formula & space group & method & lattice thermal conductivity κa at room temperature from r2SCAN BTE calculations [W m-1 K-1] & phonon thermal conductivity along b at room temperature from r²SCAN Boltzmann transport calculations [W m-1 K-1] & lattice thermal conductivity along [001] at room temperature obtained by solving the BTE with r2SCAN force constants [W m-1 K-1] & phonon mean free path at 50% cumulative lattice thermal conductivity at room temperature (BTE, r2SCAN) [nm] & directionally averaged lattice thermal conductivity κl at room temperature for a monoisotopic composition (Peierls–Boltzmann equation, r2SCAN) [W m-1 K-1] & 4-phonon to total scattering rate ratio for heat-carrying modes (phonon BTE, r2SCAN, 300 K) [%] \\
\hline
Zn2Pt2SnO8 & P43212 & r²SCAN & 12.35 & 12.35 & 11.66 & 192.1 & 12.26 & 4.8 \\